r²SCAN+rVV10 gives an inhibitor layer of butyl(dimethylamino)dimethylsilane (bound by SiMe2(nBu)(NMe2) → SiC8H20N* + ½ H2) on bare (100) face of TiN (1.78 nm² cell) (remark: this method missed its lab check on layers' densities and losses; this layer may not form) a saturation uptake per unit area, until sites run out or further molecules gain over 0.5 eV less than the first of 1.7 molecules per nm².

PBE0-D3(BJ)/SMD//B3LYP-D4 with 12 explicit outer waters predicts that the reaction [Zn(H₂O)₆]²⁺ + SO₄²⁻ ⇌ [Zn(SO₄)(H₂O)₅] + H₂O in aqueous solution (ligand, in any protonation state: sulfate) (remark: the same calculation in ωB97M-V/SMD missed its lab check; the method's mean absolute error on like measurements is 2.2 log units) has a log10 of the complex formation constant at 25 °C of 5.1.

ωB97M(2)//PBE0-D3(BJ) predicts that the gas-phase reaction RuO4 → RuO2 + O2 (remark: not checked against measurements) has an enthalpy of reaction at 298 K of 340.2 kJ/mol.

G₀W₀@r²SCAN + r²SCAN relaxation energies predicts that Arᵢ in alpha-Al₂O₃ (remark: the carriers may be the host's own; a lower state may be missing; the guest may have taken a host atom's site; an unsure finite-size correction; the host's gap may be too narrow; the carriers probably lie mostly on the host's atoms; not converged with the cell's size; not checked against measurements) has a (2+/3+) charge transition level above the VBM of 1.83 eV.

DFT (r2SCAN) gives a Zn atom (bonded to 4 O; 3.40 Å from the defect) at an O vacancy holding two H (charge 0; as two H on metals; the missing O was bonded to 2 In and 1 Zn; nearest metals In at 2.1 Å, In at 2.5 Å, Zn at 2.5 Å, Zn at 2.6 Å and Zn at 3.7 Å) in amorphous InGaZnO4 of low density (4.75 g/cm³) (remark: not checked against measurements; a learned potential made the glass; with the core hole its sign may differ) an initial-state zinc 1s core-electron binding energy minus its mean value in the film without defects of 0.23 eV and an initial-state Zn 1s core-level shift (CLS) from the same atom's binding energy in the pristine structure of 0.15 eV.

PBE0-D3(BJ)//ωB97X-D3(BJ) gives gaseous SnCl4(NHMe2) (name: tetrachloro(dimethylamine)tin) (remark: not checked against measurements) a vertical ionization energy of 10.34 eV, a first adiabatic ionization energy (cation fragmented but still loosely held together) of 8.44 eV, a vertical first electron affinity of 0.90 eV, an adiabatic electron affinity (AEA) of 2.14 eV and a negative-ion vertical detachment energy of 3.10 eV.

r²SCAN+rVV10 gives Zr(NEtMe)4 adsorbed on amorphous SiO2 with 4.1 Si-CH3 per nm² (coverage 0.69 per nm², intact) (remark: one small patch, and a learned potential made the glass) a surface deformation energy of 0.02 eV, a deformation energy of the adsorbate of 0.12 eV, an interaction energy between the deformed adsorbate and the deformed surface of -0.99 eV and a nonlocal dispersion contribution to the adsorption energy of -0.74 eV.

TASK gives an O vacancy near the interface of amorphous Al2O3 on amorphous InGa3Zn2O8 (5.0 Å into the amorphous InGa3Zn2O8 from interface 1, at a site bonded to 2 Ga + 2 Zn) (remark: one site in one model; a metastable level in HSE06; the glass itself may hold the carrier; includes a wider rearrangement of the stack; not converged with the cell's size; a lower structure may be missing; the same calculation in HSE06 missed its lab check) a (+2/+1) charge transition level above the VBM of amorphous InGa₃Zn₂O₈ of 1.90 eV.

HSE06 on r²SCAN+rVV10 geometries predicts that Zr-doped o-HfO₂ (Pca2₁) at 75% of the cation sites, with the dopants layered in successive adjacent cation planes perpendicular to a (stress-free, Zr24Hf8O64 cell, uniform polarization reversal through the tetragonal structure) (remark: not checked against measurements) has a ΔE_sw (switching barrier) of 49.4 meV per formula unit.

LDA on r²SCAN geometries predicts that the intrinsic stacking fault on (111) in BAs (F-43m) has a change in electron potential energy across the fault in the direction of the cation face of -0.061 eV.

r²SCAN-D4/SMD//B3LYP-D4 with no outer waters predicts that [Mn(NH₃)₃(H₂O)₃]²⁺ + NH₃ ⇌ [Mn(NH₃)₄(H₂O)₂]²⁺ + H₂O in water (remark: the same calculation in ωB97M-V/SMD missed its lab check; the method's mean absolute error on like measurements is 8.8 log units) has a log10 of the complex formation constant at 25 °C of 2.6.

rev-vdW-DF2//r²SCAN+rVV10 predicts that tBuCOOH adsorbed on bare α-MoO3(010) (coverage 0.77 per nm², intact) has an E_ads (negative for stable adsorption) of -0.44 eV.

r²SCAN+rVV10 with PBEsol's Born charges and ε∞ gives TiO₂ in its rutile form ((101) film at 0% biaxial strain, space group P42/mnm, the ideal rutile cell's axes, single domain at 0 K and fixed strain) (remark: this method missed its lab check; undoped rutile TiO2 comes out much too soft) a relative permittivity normal to the film between −1 and +1 MV/cm of 273, a field-induced polarization perpendicular to the film at 1 MV/cm of 24.11 μC/cm2 and an electrostatic energy density stored at 1 MV/cm along the film normal of 10.25 J/cm³.

RPBE on rescaled rev-vdW-DF2 geometries predicts that S in place of one Ni atom 0.3 Å below the Ni/Si-terminated NiSi(111) surface (axes b < a < c, S relaxes off the site) (remark: the same calculation in rev-vdW-DF2 missed its lab check on pure metals) has an E_f(S_Ni) referenced to H₂S(g) − H₂(g) and to FM bulk Ni of 0.25 eV and an energy of segregation from the corresponding site 4.0 Å deep to this site (negative if favorable) of -3.11 eV.

ωB97M(2)//PBE0-D3(BJ) predicts that the gas-phase reaction ZnCl(O2CH) → ZnHCl + CO2 (remark: not checked against measurements) has a single-step enthalpy barrier at 298 K of 151.7 kJ/mol.

hybrid DFT (HSE06) gives a vacant O site near the interface of SiO₂ on both polar faces of GaN (0.7 Å into the amorphous SiO2 from interface 1, the Ga face, (0001), of GaN against SiO2, at a site bonded to 2 Ga + 1 Si) (remark: one site in one model) a net spin moment, q = -1 of 1 Bohr magnetons, a shortest Si–Ga separation across the vacancy, charge state -1 of 2.48 Å and a max. Hirshfeld spin per atom (Ga, q = -1) of 0.51 Bohr magnetons.